Simulation summary

Na₈SeO₃ (Pm-3m, No. 221) by PET-OMAD-S (machine-learned potential) (remark: doubtful: the cell and its end members may not have kept one structure) => energy of mixing from Na2Se and Na2O in the Fm-3m structure 91.64 meV/atom